Task: estimate the r2SCAN + Boltzmann transport with a constant mean free path result for AlLuSi (Cmcm, orthorhombic) (relaxed using the r2SCAN functional, a the shortest axis and b the longest) (remark: this method missed its lab check; the mean Hall coefficient's sign depends on the scattering that is assumed; so anisotropic that a polycrystal's value can lie far from the mean).
Answer: ordinary R_H (B ∥ a, B → 0, 295 K) -0.044 ×10⁻¹⁰ m³/C, ordinary low-field Hall coefficient R_H for B ∥ b at 295 K (negative for electrons) -0.489 ×10⁻¹⁰ m³/C, ordinary Hall resistivity per unit field ρ_H/B at 295 K for weak B along c (negative for electron-like conduction) 5.26 ×10⁻¹⁰ m³/C and directionally averaged low-field Hall coefficient R_0 at T = 295 K 1.58 ×10⁻¹⁰ m³/C